Computed values

HfZrN2 (P4/mmm) | DFT-PBE | elastic-constant Debye temperature TD 556.6 K
TaP (I4_1md) | PET-OMAD-S (machine-learned potential) | V/N 15.4 Å^3/atom
ordered Mg0.5Cd0.25Zn0.25O (P1), neutral O-site vacancy (VO) (site 8 of 8), 32-atom cell, μi = μi(pure element) | MACE-MPA-0+D3(BJ) (machine-learned potential) | ΔEf 5.32 eV
ZrPt2Se3Te3 (Cm), In substituting for Pt (6-fold site), 16.7% In | rev-vdW-DF2 | lattice constant a 13.73 Å | unit cell dimension b 3.871 Å | c 8.666 Å | mean dopant–neighbour distance over the 6 closest atoms 2.867 Å | lattice volume change on a per-atom basis 1.724 %
CuMnSe2 (R-3m) | DFT-PBE | V/N 18.1 Å^3/atom
ordered Ga0.5Al0.5P0.875As0.125 (P3m1) | DFT-r2SCAN (remark: doubtful: it includes the strain energy of another functional's geometry) | formation energy from the elements -0.61 eV per atom
Ge2Sc2Te5 (P-3m1), Mg substituting for Sc, 1 in 8 | rev-vdW-DF2 | lattice constant a 4.167 Å | c 17.07 Å | mean dopant–neighbour distance over the 6 closest atoms 3.028 Å | lattice volume change on a per-atom basis -0.045 %
Be3ZnO4(110) slab (Amm2), 5.1 Å thin film | DFT-PBEsol | E_surf 1.27 J/m²